Task: estimate the rev-vdW-DF2 result for In in place of one Ir atom in the top plane of the Ir(111) surface.
Answer: height of In above the clean surface's top atoms 0.60 Å, displacement of In from the lattice site 0.60 Å, distance from In to the nearest Ir 2.85 Å, Bader charge of In 0.69 e and largest displacement of a host atom 0.05 Å

Q: What does rev-vdW-DF2 give for the In_Cu defect 1.2 Å below the Cu(110) surface?
A: The height of In above the clean surface's top atoms is -0.47 Å, the displacement of In from the lattice site is 0.69 Å, the distance from In to the nearest Cu is 2.60 Å, the Bader charge of In is 0.35 e and the largest displacement of a host atom is 0.41 Å.

Task: estimate the rev-vdW-DF2 result for In in place of one Ta atom 3.3 Å below the Si-terminated TaSi2(10-12) surface.
Answer: height of In above the clean surface's top atoms -2.96 Å, displacement of In from the lattice site 0.35 Å, distance from In to the nearest Si 2.73 Å, distance from In to the nearest Ta 3.12 Å, Bader charge of In 0.40 e and largest displacement of a host atom 0.84 Å

Task: estimate the rev-vdW-DF2 result for substitutional In at the Si site 4.2 Å below the Si-terminated (011) surface of MnP-type RhSi (unit cell with b < a < c).
Answer: height of In above the clean surface's top atoms -4.20 Å, displacement of In from the lattice site 0.11 Å, distance from In to the nearest Rh 2.57 Å, distance from In to the nearest Si 2.78 Å, Bader charge of In 0.60 e and largest displacement of a host atom 0.30 Å

Q: What does rev-vdW-DF2 give for one In dopant at a first-layer Ru lattice site of the Ru(10-10) slab?
A: The height of In above the clean surface's top atoms is 0.53 Å, the displacement of In from the lattice site is 0.53 Å, the distance from In to the nearest Ru is 2.82 Å, the Bader charge of In is 0.36 e and the largest displacement of a host atom is 0.08 Å.

Q: What does rev-vdW-DF2 give for one indium atom incorporated in gamma-phase TiAl at the aluminum lattice site 5.5 Å below the (110) surface terminated by aluminum (Miller indices refer to the four-atom cell)?
A: The height of In above the clean surface's top atoms is -5.51 Å, the displacement of In from the lattice site is 0.03 Å, the distance from In to the nearest Al is 2.84 Å, the distance from In to the nearest Ti is 2.88 Å, the Bader charge of In is -1.22 e and the largest displacement of a host atom is 0.08 Å.

Q: What does rev-vdW-DF2 give for In in place of one Pt atom 2.3 Å below the Pt(111) surface?
A: The height of In above the clean surface's top atoms is -2.17 Å, the displacement of In from the lattice site is 0.13 Å, the distance from In to the nearest Pt is 2.79 Å, the Bader charge of In is 1.07 e and the largest displacement of a host atom is 0.09 Å.

Task: estimate the rev-vdW-DF2 result for substitutional In at a top-layer Ni site of the Ni-terminated δ-Ni2Si(100) surface (lattice constants ordered b < a < c, indium displaced from the site upon relaxation).
Answer: height of In above the clean surface's top atoms 0.91 Å, displacement of In from the lattice site 0.92 Å, distance from In to the nearest Si 2.82 Å, distance from In to the nearest Ni 2.87 Å, Bader charge of In 0.35 e and largest displacement of a host atom 0.32 Å